DFT results

r2SCAN on r2SCAN+rVV10 geometries predicts that a substrate-free HfO$_{2}$ film 6 cation layers thick, cut parallel to the (101) plane of the tetragonal P42/nmc crystal (indexed on a 3.6 × 3.6 × 5.2 Å cell, bare, doped with 1 Zr for Hf per 45 Å² cell, dopants in the outermost cation layer) (remark: the same calculation in r2SCAN+rVV10 missed its lab check; the doped film is only metastable; the doped film is only metastable with the dopants in the middle) has a segregation energy from the film's middle (negative if favorable) of -0.123 eV per Zr. PBEsol ΔSCF on r2SCAN+rVV10 geometries gives a Cl atom (bonded to Ti, and to Al of the surface; Cl-Ti 2.37 Å, Cl-surface Al 2.51 Å) of intact adsorbed TiCl4 on amorphous Al2O3 with 7.2 F per nm² (coverage 0.90 per nm²) (remark: not checked against measurements; one small patch, and a learned potential made the glass; the surface is metastable, as it has a lower form; partly dissociated, with a bond stretched by over 18%; a bond of the surface opens) a Cl 2p3/2 core-electron binding energy shift (ΔCEBE) relative to Cl bound to Ti in an isolated TiCl$_{4}$ molecule of -0.96 eV. PBEsol ΔSCF on r2SCAN geometries gives N on Si's site next to Sn on Si's site in diamond cubic Si (Fd-3m) (charge -1, atom: Si with 1 N at 1.84 Å and 3 Si at 2.36 to 2.43 Å, 1.8 Å from the defect) (remark: such values missed their lab check; one k-point can split like atoms by about 0.3 eV; the frozen core may make Si's shifts 10 to 20% too large) a binding-energy shift of the Si 2p photoemission peak from its position in the defect-free material of 0.56 eV. r2SCAN gives wurtzite AlN with Ca on 8.33% of the cation sites and Hf on 8.33% of the cation sites ((0001) film at +1% biaxial strain, one quasi-random Al40Ca4Hf4N48 cell) (remark: the same calculation in HSE06 missed its lab check) a computed energy gap (counting any defect levels) of 2.93 eV. scalar-relativistic r2SCAN gives the O–Pd pair (neutral atoms, isolated) (lowest electronic state found, positive when Pd carries the partial positive charge) an electric dipole moment μ(r = 0.5 Å) of -3.09 D, an electric dipole moment μ(r = 0.6 Å) of -2.25 D, an electric dipole moment μ(r = 0.7 Å) of -2.64 D, an electric dipole moment μ(r = 0.8 Å) of -3.01 D, an electric dipole moment μ(r = 0.9 Å) of -3.09 D and an electric dipole moment μ(r = 1 Å) of -2.69 D. PBEsol + Boltzmann transport with a constant relaxation time predicts that TiNiSi-type LaPtSn (Pnma, no. 62) (r²SCAN geometry, b < a < c setting) (remark: the same calculation in r2SCAN missed its lab check on Hall coefficients for a constant mean free path; the mean Hall coefficient's sign depends on the scattering that is assumed; so anisotropic that a polycrystal's value can lie far from the mean) has a low-field Hall coefficient R$_{0}$ for H ∥ a at T = 295 K of 7.00 ×10⁻¹⁰ m³/C, a 295 K ordinary Hall coeff. (low field, B along b, − for electrons, + for holes) of -4.40 ×10⁻¹⁰ m³/C, a low-field ordinary Hall coefficient R$_{H}$ at 295 K for B ∥ c of 4.39 ×10⁻¹⁰ m³/C and an orientation-averaged normal Hall coefficient at 295 K (low field, negative for n-type conduction) of 2.33 ×10⁻¹⁰ m³/C. CCSD(T)//ωB97X-D3(BJ) predicts that the gas-phase dissociative ionization e⁻ + IrCl2Br2 → IrClBr2 + Cl⁺ + 2 e⁻ (remark: not checked against measurements; a ground state's spin is unsure) has a 0 K thermochemical limit for the reaction of 15.07 eV. LDA gives perovskite SrTiO$_{3}$ with 6 Sr replaced by Y and 6 Ti by Al in a supercell of 8 formula units (quasi-random site occupation (one cell), zero-stress geometry) (remark: not checked against measurements) a relative energy ΔE referenced to 0.25 perovskite SrTiO$_{3}$ and 0.75 perovskite YAlO$_{3}$ of 147.3 meV per formula unit. B2GP-PLYP-D3(BJ)//ωB97X-D3(BJ) predicts that the gas-phase ion-pair formation e⁻ + HfCpCl2 → HfCl2⁺ + Cp⁻ + e⁻ (remark: not checked against measurements) has a 0 K thermochemical limit for the reaction of 10.43 eV. CCSD(T)//ωB97X-D3(BJ) gives the gas-phase dissociative electron attachment e⁻ + Ru(C2H4)(CO) → Ru(C2H4)⁻ + CO (remark: not checked against measurements; some of this molecule's thresholds have a large triples correction; a ground state's spin is unsure) a 0 K thermochemical limit for the reaction of 1.54 eV. optB88-vdW//rev-vdW-DF2 gives Mo(CH$_{2}$CHCH)* → Mo* + CH$_{2}$CHCH* on the Mo(110) surface (remark: the same calculation in rev-vdW-DF2 missed its lab check) a forward activation barrier from the adsorbed reactant of 0.31 eV. r2SCAN predicts that an H atom (neighbours In at 1.86 Å (which has 5 O), In at 2.12 Å (5 O); nearest O at 2.44 and 2.62 Å) at interstitial H (charge -1; as H on metal; nearest metals In at 1.9 Å, In at 2.1 Å, In at 3.0 Å, Zn at 3.3 Å and Ga at 3.6 Å) in amorphous In-Ga-Zn-O (In:Ga:Zn = 4:2:3) (remark: such values missed their lab check, which had only other elements; a learned potential made the glass; usually not the lowest form at this charge) has a ²H C_Q of 0.033 MHz and an electric-field-gradient (EFG) asymmetry η of 0.83.